DFT results

With DD-PBE0 on HSE06 geometries, we obtain for an arsenic–gallium divacancy in AsGa (charge -1, spin 1/2, about Cs symmetry, nucleus: As with 4 Ga at 2.45 to 2.46 Å, 6.22 Å from the atom with the most spin) (remark: this charge is never the stable one; the isotropic part lacks core polarization) an isotropic part of the ⁷⁵As hyperfine interaction of 35.2 MHz and an axial hyperfine interaction parameter b for ⁷⁵As (where A∥ = a + 2b) of 5.12 MHz.